First-principles data

| Crystal | Symmetry | System | Method | Result |
|---|---|---|---|---|
| LaScPd2BiSb | P-4m2 | temperature: 300, bands: hse06, doping: 20 | Boltzmann transport at a constant relaxation time (r2SCAN's bands fitted to HSE06's, with spin-orbit coupling) | n-type Seebeck coefficient S (CRTA, n = 10²⁰ cm⁻³, T = 300 K) -185 uV/K; electron conductivity effective mass m*$_c$ (n = 10²⁰ cm⁻³, T = 300 K) 0.49 m_0; N$_v$*K* for electrons (n = 10²⁰ cm⁻³, T = 300 K) 7.1; maximum n-type power factor at 300 K (τ = 10 fs) 20.1 μW/(cm K²); peak thermoelectric power factor (PF) for electrons along the most favorable axis at 300 K with a constant relaxation time of 10 fs 22.0 μW/(cm K²); n-type power factor anisotropy at 300 K (best-axis peak over worst-axis value at the same doping) 1.2 |
| Bi$_2$SbS$_3$ | P$\bar{3}$m1 | temperature: 300, bands: hse06, doping: 20 | Boltzmann transport at a constant relaxation time (r2SCAN's bands fitted to HSE06's, with spin-orbit coupling) | n-type Seebeck coefficient S (CRTA, n = 10²⁰ cm⁻³, T = 300 K) -5 uV/K; electron conductivity effective mass m*$_c$ (n = 10²⁰ cm⁻³, T = 300 K) 0.48 m_0; N$_v$*K* for electrons (n = 10²⁰ cm⁻³, T = 300 K) 0.8; thermopower at 300 K for hole doping of 10²⁰ cm⁻³ within the constant scattering time approximation 13 uV/K; conductivity effective mass at a hole concentration of 10²⁰ cm⁻³ and 300 K 1.02 m_0; p-type Fermi surface complexity factor N$_v$*K* at 10²⁰ cm⁻³ and 300 K 1.9 |